Within r²SCAN, Ca5LaTl6 in Cmmm is found to have an absorptive part of the interband relative permittivity at 0.5 eV of 72, an absorptive part of the interband relative permittivity at 0.75 eV of 35, an absorptive part of the interband relative permittivity at 1 eV of 26, an absorptive part of the interband relative permittivity at 1.25 eV of 23, an absorptive part of the interband relative permittivity at 1.5 eV of 18 and an absorptive part of the interband relative permittivity at 2 eV of 11.
Within r2SCAN+rVV10, PbBa5S6 in C2/m is found to have a closest Pb–S contact distance of 3.10 Å and a closest Ba–S contact distance of 3.15 Å.
Within r2SCAN+rVV10, YLaNBr3 in C2/m is found to have a La-site V_zz of 10.2 ×10²¹ V/m², a lanthanum electric field gradient (EFG) asymmetry parameter of 0.91, a La quadrupolar coupling magnitude of 50.8 MHz, a position of the highest-frequency peak in the lanthanum NQR spectrum of 9.90 MHz, an Y-site V_zz of 10.6 ×10²¹ V/m² and an yttrium electric field gradient (EFG) asymmetry parameter of 0.41.
AgCu7 in P-1 was studied in r²SCAN, where its average volume of copper atoms by Bader partitioning equals 11.8 Å^3 and its average volume of silver atoms by Bader partitioning equals 15.2 Å^3.
Within r²SCAN, Ca2ScPt7Si3 in I-4m2 is found to have a real relative permittivity (n² − k²) at 633 nm of -0.48 and an Im(ε) at 633 nm of 24.
Within HSE, Cu2ZnGeTe3S in Cm is found to have a calculated bandgap of 0.49 eV.
MoW4Ta in P-3m1 was studied in r²SCAN, where its shortest W–W distance equals 2.74 Å and its closest Ta–Mo contact distance equals 2.75 Å.
In2Zn9Y3 in Immm was studied in r²SCAN, where its colour parameter L* equals 80, its CIE a* equals 0.00, its CIELAB b* (+ yellow, − blue) equals 3 and its chroma (C*_ab) equals 3.